Relaxed structures from a DFT study of these cases, among others:
- the reaction 1/2 F2(g) → F(surface) on initially bare Mo(110), after adsorbing 1.2 F per nm²
- the reaction F(g) → F(surface) on initially bare Mo(110), after adsorbing 1.2 F per nm²
- the reaction HF(g) → F(surface) + 1/2 H2(g) on initially bare Mo(110), after adsorbing 1.2 F per nm²
- the removal of one surface atom as Mo(g) on initially bare Mo(110), after adsorbing 1.2 F per nm²
- the removal of one surface atom as Mo(g) on bare Mo(110)
- the reaction 1/2 F2(g) → F(surface) on initially bare Mo(110), after adsorbing 3.6 F per nm²
- the reaction F(g) → F(surface) on initially bare Mo(110), after adsorbing 3.6 F per nm²
- the reaction HF(g) → F(surface) + 1/2 H2(g) on initially bare Mo(110), after adsorbing 3.6 F per nm²

They can include metastable forms and reference structures, such as a clean host or a free molecule. Learned potentials proposed many of the starting structures, and made any amorphous part.

The surface at one coverage (FMo60), relaxed in r2SCAN+rVV10 with the first 24 atoms held:
61
Lattice="10.4275 0 0 -3.7918 8.0437 0 0 0 28" pbc="T T F"
Mo 1.422 0.67 2
Mo 6.636 0.67 2
Mo -0.948 2.011 2
Mo 4.266 2.011 2
Mo 1.896 3.352 2
Mo 7.11 3.352 2
Mo -0.474 4.692 2
Mo 4.74 4.692 2
Mo -2.844 6.033 2
Mo 2.37 6.033 2
Mo 0 7.373 2
Mo 5.214 7.373 2
Mo 0 0 4.223
Mo 5.214 0 4.223
Mo 2.844 1.341 4.223
Mo 8.058 1.341 4.223
Mo 0.474 2.681 4.223
Mo 5.688 2.681 4.223
Mo -1.896 4.022 4.223
Mo 3.318 4.022 4.223
Mo 0.948 5.363 4.223
Mo 6.162 5.363 4.223
Mo -1.422 6.703 4.223
Mo 3.792 6.703 4.223
Mo 1.422 0.668 6.448
Mo 6.635 0.67 6.444
Mo -0.949 2.013 6.446
Mo 4.266 2.014 6.446
Mo 1.897 3.352 6.443
Mo 4.739 4.695 6.445
Mo 2.367 6.034 6.446
Mo -0.001 7.376 6.446
Mo 5.214 7.372 6.447
Mo 7.11 3.35 6.453
Mo -0.474 4.691 6.453
Mo -2.841 6.027 6.453
Mo 0 0.001 8.661
Mo 2.842 1.347 8.679
Mo 8.053 1.336 8.681
Mo 0.48 2.681 8.681
Mo 5.688 2.672 8.677
Mo -1.893 4.017 8.705
Mo 3.323 4.025 8.68
Mo 0.956 5.356 8.677
Mo 6.17 5.357 8.699
Mo -1.422 6.693 8.699
Mo 3.788 6.708 8.679
Mo 1.417 8.042 8.68
Mo 1.438 0.648 10.808
Mo 6.637 0.702 10.808
Mo -0.912 1.934 10.79
Mo 4.278 2.022 10.796
Mo 7.131 3.304 10.843
Mo 1.871 3.372 10.808
Mo -0.452 4.642 10.844
Mo 4.723 4.688 10.787
Mo 2.353 6.03 10.796
Mo -2.873 6.096 10.828
Mo 5.223 7.347 10.808
Mo 0.015 7.385 10.785
F -2.217 4.712 12.304

The surface at one coverage (F3Mo60), relaxed in r2SCAN+rVV10 with the first 24 atoms held:
63
Lattice="10.4275 0 0 -3.7918 8.0437 0 0 0 28" pbc="T T F"
Mo 1.422 0.67 2
Mo 6.636 0.67 2
Mo -0.948 2.011 2
Mo 4.266 2.011 2
Mo 1.896 3.352 2
Mo 7.11 3.352 2
Mo -0.474 4.692 2
Mo 4.74 4.692 2
Mo -2.844 6.033 2
Mo 2.37 6.033 2
Mo 0 7.373 2
Mo 5.214 7.373 2
Mo 0 0 4.223
Mo 5.214 0 4.223
Mo 2.844 1.341 4.223
Mo 8.058 1.341 4.223
Mo 0.474 2.681 4.223
Mo 5.688 2.681 4.223
Mo -1.896 4.022 4.223
Mo 3.318 4.022 4.223
Mo 0.948 5.363 4.223
Mo 6.162 5.363 4.223
Mo -1.422 6.703 4.223
Mo 3.792 6.703 4.223
Mo 6.634 0.676 6.445
Mo -0.946 2.009 6.442
Mo 1.894 3.357 6.445
Mo 4.742 4.69 6.442
Mo -2.846 6.038 6.445
Mo 0.002 7.371 6.442
Mo 1.425 0.669 6.451
Mo 4.266 2.009 6.452
Mo 7.112 3.351 6.451
Mo -0.474 4.69 6.452
Mo 2.372 6.032 6.451
Mo 5.214 7.371 6.452
Mo -0.003 0.007 8.688
Mo 2.852 1.324 8.654
Mo 8.071 1.329 8.693
Mo 0.475 2.663 8.693
Mo 5.685 2.689 8.688
Mo -1.888 4.005 8.654
Mo 3.331 4.01 8.693
Mo 6.163 5.345 8.693
Mo 0.945 5.37 8.688
Mo -1.409 6.691 8.693
Mo 3.8 6.687 8.654
Mo 1.423 8.026 8.693
Mo 6.669 0.603 10.745
Mo 1.929 3.284 10.745
Mo -2.811 5.966 10.745
Mo 1.465 0.597 10.86
Mo 4.294 1.931 10.858
Mo -1.007 2.137 10.853
Mo 7.153 3.279 10.86
Mo -0.446 4.613 10.858
Mo 4.68 4.818 10.853
Mo 2.413 5.96 10.86
Mo 5.242 7.294 10.858
Mo -0.059 7.499 10.853
F -0.332 0.706 12.272
F 5.356 3.387 12.272
F 0.616 6.068 12.272

The surface at one coverage (F4Mo60), relaxed in r2SCAN+rVV10 with the first 24 atoms held:
64
Lattice="10.4275 0 0 -3.7918 8.0437 0 0 0 28" pbc="T T F"
Mo 1.422 0.67 2
Mo 6.636 0.67 2
Mo -0.948 2.011 2
Mo 4.266 2.011 2
Mo 1.896 3.352 2
Mo 7.11 3.352 2
Mo -0.474 4.692 2
Mo 4.74 4.692 2
Mo -2.844 6.033 2
Mo 2.37 6.033 2
Mo 0 7.373 2
Mo 5.214 7.373 2
Mo 0 0 4.223
Mo 5.214 0 4.223
Mo 2.844 1.341 4.223
Mo 8.058 1.341 4.223
Mo 0.474 2.681 4.223
Mo 5.688 2.681 4.223
Mo -1.896 4.022 4.223
Mo 3.318 4.022 4.223
Mo 0.948 5.363 4.223
Mo 6.162 5.363 4.223
Mo -1.422 6.703 4.223
Mo 3.792 6.703 4.223
Mo 1.425 0.663 6.445
Mo 6.633 0.678 6.446
Mo -0.947 2.015 6.444
Mo 4.265 2.012 6.447
Mo 7.11 3.35 6.445
Mo 1.893 3.354 6.445
Mo -0.474 4.691 6.449
Mo 4.737 4.699 6.446
Mo 2.371 6.031 6.445
Mo 5.213 7.374 6.446
Mo -2.842 6.03 6.453
Mo 0.002 7.37 6.454
Mo 5.207 0 8.672
Mo 10.415 0.019 8.671
Mo 8.053 1.337 8.682
Mo 2.837 1.363 8.671
Mo 0.473 2.682 8.661
Mo 5.672 2.691 8.684
Mo -1.892 4.012 8.701
Mo 3.323 4.023 8.683
Mo 0.954 5.352 8.702
Mo 6.167 5.368 8.672
Mo -1.41 6.678 8.707
Mo 3.794 6.722 8.683
Mo 1.447 0.618 10.786
Mo 6.63 0.801 10.834
Mo 4.353 1.913 10.842
Mo -0.91 2.015 10.845
Mo 1.869 3.325 10.848
Mo 7.133 3.397 10.789
Mo 4.644 4.78 10.834
Mo 2.319 6.041 10.79
Mo 7.52 6.126 10.821
Mo 5.233 7.244 10.841
Mo -0.03 7.482 10.819
Mo -0.389 4.506 10.908
F 8.377 0.626 12.283
F 3.662 3.32 12.283
F -2.203 4.766 12.289
F 0.577 6.075 12.287

The surface at one coverage (F6Mo60), relaxed in r2SCAN+rVV10 with the first 24 atoms held:
66
Lattice="10.4275 0 0 -3.7918 8.0437 0 0 0 28" pbc="T T F"
Mo 1.422 0.67 2
Mo 6.636 0.67 2
Mo -0.948 2.011 2
Mo 4.266 2.011 2
Mo 1.896 3.352 2
Mo 7.11 3.352 2
Mo -0.474 4.692 2
Mo 4.74 4.692 2
Mo -2.844 6.033 2
Mo 2.37 6.033 2
Mo 0 7.373 2
Mo 5.214 7.373 2
Mo 0 0 4.223
Mo 5.214 0 4.223
Mo 2.844 1.341 4.223
Mo 8.058 1.341 4.223
Mo 0.474 2.681 4.223
Mo 5.688 2.681 4.223
Mo -1.896 4.022 4.223
Mo 3.318 4.022 4.223
Mo 0.948 5.363 4.223
Mo 6.162 5.363 4.223
Mo -1.422 6.703 4.223
Mo 3.792 6.703 4.223
Mo 1.422 0.672 6.447
Mo 6.639 0.665 6.445
Mo -0.945 2.006 6.445
Mo 4.265 2.013 6.447
Mo 1.899 3.346 6.445
Mo 7.109 3.354 6.447
Mo -0.474 4.694 6.447
Mo 4.743 4.687 6.445
Mo -2.841 6.028 6.445
Mo 2.369 6.035 6.447
Mo 0.003 7.368 6.445
Mo 5.213 7.375 6.447
Mo 5.214 0.001 8.684
Mo 2.854 1.319 8.681
Mo 8.058 1.341 8.684
Mo 0.474 2.682 8.684
Mo 5.698 2.66 8.681
Mo -1.886 4 8.681
Mo 3.318 4.022 8.684
Mo 0.958 5.341 8.681
Mo 6.162 5.363 8.684
Mo -1.422 6.704 8.684
Mo 3.802 6.682 8.681
Mo -3.782 8.022 8.681
Mo 1.395 0.732 10.804
Mo 4.239 2.073 10.804
Mo 7.083 3.413 10.804
Mo -0.5 4.754 10.804
Mo 2.343 6.095 10.804
Mo 5.187 7.435 10.804
Mo 6.719 0.504 10.89
Mo -0.865 1.845 10.89
Mo 1.979 3.185 10.89
Mo 4.823 4.526 10.89
Mo -2.761 5.867 10.89
Mo 0.083 7.207 10.89
F 4.867 0.739 12.292
F 7.711 2.079 12.292
F 0.127 3.42 12.292
F 2.97 4.76 12.292
F 5.814 6.101 12.292
F -1.77 7.441 12.292

The surface at one coverage (F9Mo60), relaxed in r2SCAN+rVV10 with the first 24 atoms held:
69
Lattice="10.4275 0 0 -3.7918 8.0437 0 0 0 28" pbc="T T F"
Mo 1.422 0.67 2
Mo 6.636 0.67 2
Mo -0.948 2.011 2
Mo 4.266 2.011 2
Mo 1.896 3.352 2
Mo 7.11 3.352 2
Mo -0.474 4.692 2
Mo 4.74 4.692 2
Mo -2.844 6.033 2
Mo 2.37 6.033 2
Mo 0 7.373 2
Mo 5.214 7.373 2
Mo 0 0 4.223
Mo 5.214 0 4.223
Mo 2.844 1.341 4.223
Mo 8.058 1.341 4.223
Mo 0.474 2.681 4.223
Mo 5.688 2.681 4.223
Mo -1.896 4.022 4.223
Mo 3.318 4.022 4.223
Mo 0.948 5.363 4.223
Mo 6.162 5.363 4.223
Mo -1.422 6.703 4.223
Mo 3.792 6.703 4.223
Mo 1.421 0.677 6.438
Mo 6.639 0.664 6.438
Mo 1.899 3.345 6.438
Mo 7.109 3.359 6.438
Mo -2.841 6.027 6.438
Mo 2.369 6.04 6.438
Mo 4.272 2.015 6.456
Mo 9.475 2.007 6.455
Mo -0.468 4.696 6.456
Mo 4.735 4.688 6.454
Mo -0.005 7.369 6.455
Mo 5.22 7.377 6.456
Mo 2.813 1.348 8.69
Mo 8.052 1.392 8.667
Mo 5.69 2.63 8.666
Mo 0.505 2.669 8.691
Mo 8.501 4.029 8.69
Mo 3.313 4.073 8.667
Mo 0.95 5.311 8.666
Mo 6.193 5.35 8.691
Mo 3.761 6.711 8.69
Mo -1.427 6.755 8.667
Mo 1.453 8.031 8.691
Mo 6.638 7.992 8.666
Mo 4.183 2.101 10.747
Mo -0.556 4.783 10.747
Mo 5.131 7.464 10.747
Mo -0.853 1.922 10.754
Mo 4.835 4.604 10.754
Mo 0.095 7.285 10.754
Mo 6.784 0.615 11.003
Mo 1.287 0.721 11.004
Mo 2.044 3.296 11.003
Mo 6.975 3.403 11.004
Mo -2.696 5.977 11.003
Mo 2.235 6.084 11.004
F 4.111 0.673 12.282
F -0.629 3.354 12.282
F 5.059 6.036 12.282
F 6.895 2.007 12.529
F 2.155 4.688 12.529
F -2.585 7.37 12.529
F 1.708 1.987 12.589
F 7.395 4.668 12.589
F 2.655 7.35 12.589

The surface at one coverage (F12Mo60), relaxed in r2SCAN+rVV10 with the first 24 atoms held:
72
Lattice="10.4275 0 0 -3.7918 8.0437 0 0 0 28" pbc="T T F"
Mo 1.422 0.67 2
Mo 6.636 0.67 2
Mo -0.948 2.011 2
Mo 4.266 2.011 2
Mo 1.896 3.352 2
Mo 7.11 3.352 2
Mo -0.474 4.692 2
Mo 4.74 4.692 2
Mo -2.844 6.033 2
Mo 2.37 6.033 2
Mo 0 7.373 2
Mo 5.214 7.373 2
Mo 0 0 4.223
Mo 5.214 0 4.223
Mo 2.844 1.341 4.223
Mo 8.058 1.341 4.223
Mo 0.474 2.681 4.223
Mo 5.688 2.681 4.223
Mo -1.896 4.022 4.223
Mo 3.318 4.022 4.223
Mo 0.948 5.363 4.223
Mo 6.162 5.363 4.223
Mo -1.422 6.703 4.223
Mo 3.792 6.703 4.223
Mo 1.422 0.654 6.443
Mo 6.635 0.654 6.444
Mo 1.896 3.335 6.443
Mo 7.109 3.335 6.443
Mo 2.37 6.016 6.443
Mo 7.583 6.016 6.443
Mo 4.253 2.026 6.451
Mo 9.467 2.026 6.451
Mo -0.487 4.707 6.451
Mo 4.727 4.707 6.451
Mo -0.013 7.388 6.451
Mo 5.201 7.388 6.451
Mo 0.023 0.002 8.627
Mo 5.237 0.002 8.627
Mo 0.497 2.683 8.627
Mo 5.711 2.683 8.627
Mo 0.971 5.364 8.627
Mo 6.185 5.364 8.627
Mo 2.834 1.377 8.74
Mo 8.048 1.377 8.74
Mo -1.906 4.058 8.74
Mo 3.308 4.058 8.74
Mo -1.432 6.739 8.74
Mo 3.782 6.739 8.74
Mo -0.911 1.958 10.78
Mo 4.303 1.958 10.78
Mo -0.437 4.639 10.78
Mo 4.777 4.639 10.78
Mo 0.037 7.321 10.78
Mo 5.251 7.321 10.78
Mo 1.245 0.766 10.994
Mo 6.459 0.766 10.994
Mo 1.719 3.447 10.994
Mo 6.933 3.447 10.994
Mo 2.193 6.128 10.994
Mo 7.407 6.128 10.994
F 3.303 0.699 12.195
F 8.517 0.699 12.195
F -1.437 3.38 12.195
F 3.777 3.38 12.195
F -0.963 6.061 12.195
F 4.251 6.061 12.195
F 1.31 2.186 12.558
F 6.524 2.186 12.559
F 1.784 4.867 12.559
F 6.997 4.867 12.558
F -2.956 7.548 12.559
F 2.258 7.549 12.559

The surface at one coverage (F18Mo60, net moment 0.5 μB), relaxed in r2SCAN+rVV10 with the first 24 atoms held:
78
Lattice="10.4275 0 0 -3.7918 8.0437 0 0 0 28" pbc="T T F"
Mo 1.422 0.67 2
Mo 6.636 0.67 2
Mo -0.948 2.011 2
Mo 4.266 2.011 2
Mo 1.896 3.352 2
Mo 7.11 3.352 2
Mo -0.474 4.692 2
Mo 4.74 4.692 2
Mo -2.844 6.033 2
Mo 2.37 6.033 2
Mo 0 7.373 2
Mo 5.214 7.373 2
Mo 0 0 4.223
Mo 5.214 0 4.223
Mo 2.844 1.341 4.223
Mo 8.058 1.341 4.223
Mo 0.474 2.681 4.223
Mo 5.688 2.681 4.223
Mo -1.896 4.022 4.223
Mo 3.318 4.022 4.223
Mo 0.948 5.363 4.223
Mo 6.162 5.363 4.223
Mo -1.422 6.703 4.223
Mo 3.792 6.703 4.223
Mo 1.418 0.683 6.446
Mo 4.262 2.011 6.434
Mo 9.475 1.997 6.447
Mo -0.472 4.687 6.419
Mo 4.751 4.692 6.427
Mo 2.369 6.036 6.423
Mo 0.002 7.374 6.448
Mo 5.218 7.361 6.448
Mo 6.626 0.676 6.455
Mo 1.893 3.351 6.454
Mo 7.103 3.359 6.459
Mo -2.836 6.041 6.461
Mo 3.304 4.021 8.635
Mo 3.777 6.693 8.626
Mo 2.839 1.308 8.694
Mo 8.076 1.35 8.664
Mo 0.471 2.707 8.712
Mo 5.706 2.67 8.678
Mo -1.882 4.003 8.668
Mo 6.153 5.333 8.725
Mo 0.949 5.358 8.659
Mo -1.411 6.687 8.652
Mo 1.442 8.033 8.68
Mo 6.638 8.035 8.74
Mo 1.413 0.66 10.712
Mo 6.695 0.638 10.838
Mo 4.174 1.997 10.818
Mo 4.752 4.633 10.778
Mo -0.511 4.784 10.777
Mo 2.362 5.964 10.837
Mo 9.408 1.907 10.927
Mo 7.276 3.37 10.912
Mo -2.72 5.978 10.888
Mo 5.073 7.286 10.879
Mo 2.108 3.366 10.971
F 0.5 6.363 11.68
F 5.092 0.734 12.11
F 0.736 2.195 12.128
F 5.485 3.287 12.158
F 5.441 5.871 12.304
F 3.311 7.27 12.313
F -2.084 7.377 12.258
F 9.631 0.393 12.365
F 7.723 1.994 12.388
F 3.098 2.344 12.505
F 2.199 4.728 12.5
F 7.581 4.667 12.486
F -0.387 4.33 12.839
F 0.737 5.937 14.528
F -1.301 2.95 14.746
F 1.246 3.389 14.775
Mo -0.265 4.452 14.86
F -1.776 5.518 14.866
F -0.173 4.506 16.676

The surface at one coverage (F18Mo60, net moment 0.6 μB), relaxed in r2SCAN+rVV10 with the first 24 atoms held:
78
Lattice="10.4275 0 0 -3.7918 8.0437 0 0 0 28" pbc="T T F"
Mo 1.422 0.67 2
Mo 6.636 0.67 2
Mo -0.948 2.011 2
Mo 4.266 2.011 2
Mo 1.896 3.352 2
Mo 7.11 3.352 2
Mo -0.474 4.692 2
Mo 4.74 4.692 2
Mo -2.844 6.033 2
Mo 2.37 6.033 2
Mo 0 7.373 2
Mo 5.214 7.373 2
Mo 0 0 4.223
Mo 5.214 0 4.223
Mo 2.844 1.341 4.223
Mo 8.058 1.341 4.223
Mo 0.474 2.681 4.223
Mo 5.688 2.681 4.223
Mo -1.896 4.022 4.223
Mo 3.318 4.022 4.223
Mo 0.948 5.363 4.223
Mo 6.162 5.363 4.223
Mo -1.422 6.703 4.223
Mo 3.792 6.703 4.223
Mo 1.42 0.685 6.44
Mo 4.268 2.01 6.441
Mo 9.462 2.008 6.446
Mo 1.9 3.337 6.447
Mo -0.476 4.672 6.43
Mo 4.739 4.709 6.446
Mo 2.366 6.031 6.426
Mo -0.003 7.385 6.438
Mo 5.212 7.362 6.433
Mo 6.626 0.663 6.464
Mo 7.102 3.363 6.453
Mo -2.839 6.03 6.463
Mo 8.084 1.363 8.645
Mo 0.954 5.366 8.617
Mo -1.387 6.672 8.648
Mo 5.243 0.004 8.684
Mo 10.407 0.01 8.656
Mo 2.864 1.321 8.71
Mo 0.481 2.708 8.747
Mo 5.696 2.712 8.663
Mo -1.863 4.001 8.71
Mo 3.328 4.007 8.657
Mo 6.162 5.324 8.714
Mo 3.78 6.678 8.705
Mo 1.38 0.583 10.659
Mo 6.62 0.741 10.769
Mo 2.258 5.85 10.783
Mo -2.766 6.102 10.805
Mo 5.238 7.343 10.816
Mo 4.207 2.038 10.866
Mo 7.279 3.278 10.913
Mo 4.625 4.565 10.916
Mo -0.381 4.771 10.855
Mo 9.358 1.823 11.032
Mo 1.928 3.338 10.951
F 0.505 6.472 11.714
F 0.726 1.904 12.145
F 3.349 7.279 12.061
F 5.159 0.818 12.186
F 5.903 5.895 12.152
F -2.05 7.413 12.249
F 5.69 3.403 12.3
F -1.993 4.88 12.252
F 9.351 0.36 12.504
F 3.041 2.377 12.482
F 0.812 4.218 12.482
F 8.186 2.493 12.589
F 3.535 4.936 12.766
F 1.987 6.237 14.269
F 4.504 6.711 14.663
F 4.851 4.145 14.796
Mo 3.395 5.231 14.846
F 2.291 3.746 14.959
F 3.264 5.511 16.638

The surface at one coverage (F24Mo60), relaxed in r2SCAN+rVV10 with the first 24 atoms held:
84
Lattice="10.4275 0 0 -3.7918 8.0437 0 0 0 28" pbc="T T F"
Mo 1.422 0.67 2
Mo 6.636 0.67 2
Mo -0.948 2.011 2
Mo 4.266 2.011 2
Mo 1.896 3.352 2
Mo 7.11 3.352 2
Mo -0.474 4.692 2
Mo 4.74 4.692 2
Mo -2.844 6.033 2
Mo 2.37 6.033 2
Mo 0 7.373 2
Mo 5.214 7.373 2
Mo 0 0 4.223
Mo 5.214 0 4.223
Mo 2.844 1.341 4.223
Mo 8.058 1.341 4.223
Mo 0.474 2.681 4.223
Mo 5.688 2.681 4.223
Mo -1.896 4.022 4.223
Mo 3.318 4.022 4.223
Mo 0.948 5.363 4.223
Mo 6.162 5.363 4.223
Mo -1.422 6.703 4.223
Mo 3.792 6.703 4.223
Mo 6.639 0.667 6.436
Mo -0.947 2.022 6.447
Mo 4.255 2.007 6.428
Mo 1.907 3.363 6.448
Mo -0.484 4.689 6.43
Mo 4.741 4.687 6.433
Mo -2.833 6.032 6.441
Mo 2.367 6.021 6.449
Mo 0.021 7.371 6.44
Mo 1.417 0.674 6.458
Mo 7.098 3.345 6.46
Mo 5.211 7.362 6.458
Mo 5.233 0.007 8.619
Mo 10.404 0.005 8.638
Mo 2.791 1.336 8.629
Mo 0.92 5.369 8.646
Mo 8.048 1.34 8.7
Mo 0.463 2.721 8.674
Mo 5.661 2.685 8.666
Mo 3.334 4.02 8.688
Mo 8.518 4.041 8.685
Mo 6.163 5.371 8.716
Mo -1.437 6.713 8.654
Mo 3.787 6.699 8.683
F 4.641 0.376 10.579
F 1.088 5.901 10.644
Mo 1.336 0.742 10.711
F 2.851 4.112 10.703
Mo -0.879 2.113 10.757
Mo 6.91 3.278 10.803
Mo -0.524 4.747 10.837
Mo -2.743 6.178 10.795
Mo 5.12 7.349 10.849
Mo 6.599 0.711 10.884
Mo 4.737 4.745 10.892
F 2.917 1.525 11.85
F 8.725 3.464 12.137
F 8.316 0.81 12.166
F 6.525 4.821 12.152
F 0.469 1.823 12.339
F 6.127 2.134 12.324
F 4.273 6.209 12.297
F 6.792 7.293 12.303
F 0.78 4.181 12.39
F -1.09 6.257 12.424
F 2.117 7.451 12.479
F 4.187 3.694 12.72
Mo 3.259 2.312 13.745
F 2.257 5.204 13.967
F 2.584 0.408 14.089
Mo 1.267 3.198 14.103
F 5.203 0.838 14.422
Mo 1.584 6.99 14.388
F -0.639 4.68 14.506
Mo -0.589 6.574 14.47
F 0.346 1.733 14.776
F 3.935 2.808 15.376
F 1.562 3.753 15.838
F 1.927 6.824 16.182
F -0.806 6.887 16.265
